Computed values

orthorhombic ZnPtNiCa<sub>2</sub> [Imm2, No. 44] by r2SCAN meta-GGA → worst-axis resistivity scaling figure of merit ρ<sub>0</sub> × λ 18.7 ×10⁻¹⁶ Ω m²
Y3Pt [Cmcm] by r2SCAN meta-GGA → worst-axis resistivity scaling figure of merit ρ<sub>0</sub> × λ 46.1 ×10⁻¹⁶ Ω m², spin polarization of the current -1 %
tetragonal Au<sub>2</sub>Ag<sub>2</sub>Ba [I4/mmm, No. 139] by r2SCAN meta-GGA → worst-axis resistivity scaling figure of merit ρ<sub>0</sub> × λ 21.0 ×10⁻¹⁶ Ω m²
V2CrNi [P4/mmm] by r2SCAN meta-GGA → worst-axis resistivity scaling figure of merit ρ<sub>0</sub> × λ 18.0 ×10⁻¹⁶ Ω m², spin polarization of the current 5 %
monoclinic Ga<sub>5</sub>Rh<sub>2</sub>La<sub>5</sub> [C2/m, No. 12] by r2SCAN meta-GGA → worst-axis resistivity scaling figure of merit ρ<sub>0</sub> × λ 29.9 ×10⁻¹⁶ Ω m²
hcp Zn by r2SCAN meta-GGA → worst-axis resistivity scaling figure of merit ρ<sub>0</sub> × λ 11.5 ×10⁻¹⁶ Ω m²
tetragonal Ru<sub>5</sub>Zr<sub>2</sub>ScSi<sub>2</sub> [P4/mbm, No. 127] by r2SCAN meta-GGA → worst-axis resistivity scaling figure of merit ρ<sub>0</sub> × λ 32.4 ×10⁻¹⁶ Ω m²
hexagonal Pt<sub>2</sub>BiTe<sub>2</sub> [P6<sub>3</sub>/mmc, No. 194] by r2SCAN+rVV10 → worst-axis resistivity scaling figure of merit ρ<sub>0</sub> × λ 21.2 ×10⁻¹⁶ Ω m²
monoclinic Bi<sub>4</sub>Ag<sub>3</sub>S<sub>8</sub> [C2/m, No. 12] by r2SCAN meta-GGA → worst-axis resistivity scaling figure of merit ρ<sub>0</sub> × λ 49.1 ×10⁻¹⁶ Ω m²
tetragonal Ga<sub>4</sub>Au<sub>3</sub>La<sub>2</sub>Ge [P-4m2, No. 115] by r2SCAN meta-GGA → worst-axis resistivity scaling figure of merit ρ<sub>0</sub> × λ 33.9 ×10⁻¹⁶ Ω m²
monoclinic In<sub>2</sub>Pd<sub>8</sub>V [C2/m, No. 12] by r2SCAN meta-GGA → worst-axis resistivity scaling figure of merit ρ<sub>0</sub> × λ 24.4 ×10⁻¹⁶ Ω m²
orthorhombic CuMgCa [Cmcm, No. 63] by r2SCAN meta-GGA → worst-axis resistivity scaling figure of merit ρ<sub>0</sub> × λ 15.8 ×10⁻¹⁶ Ω m²
orthorhombic Zn<sub>3</sub>AgSc<sub>2</sub> [Pmm2, No. 25] by r2SCAN meta-GGA → worst-axis resistivity scaling figure of merit ρ<sub>0</sub> × λ 21.0 ×10⁻¹⁶ Ω m²
tetragonal Ga<sub>5</sub>Mg<sub>4</sub>Sc [P4/mmm, No. 123] by r2SCAN meta-GGA → worst-axis resistivity scaling figure of merit ρ<sub>0</sub> × λ 12.6 ×10⁻¹⁶ Ω m²
Ba2PtSi [R3m] by r2SCAN+rVV10 → worst-axis resistivity scaling figure of merit ρ<sub>0</sub> × λ 63.5 ×10⁻¹⁶ Ω m²
orthorhombic Sn<sub>2</sub>GaV<sub>2</sub> [Cmce, No. 64] by r2SCAN meta-GGA → worst-axis resistivity scaling figure of merit ρ<sub>0</sub> × λ 158 ×10⁻¹⁶ Ω m²